Calculated properties

r²SCAN+rVV10 gives tetragonal Cs₂SiCl₅F [#107] (remark: doubtful: it includes the strain energy of another functional's geometry) a formation energy referenced to the Fm3̄m phases of Cs₂SiF₆ and Cs₂SiCl₆ of 10.24 meV atom⁻¹.